First-principles data

Formula; Symmetry; Functional; Width of the hyperbolic region [eV]; Mean interband ε″ (800–2500 nm)
orthorhombic Mg-Au-Ga compound Mg8Au2Ga; Immm, orthorhombic; r²SCAN; 0.00; 36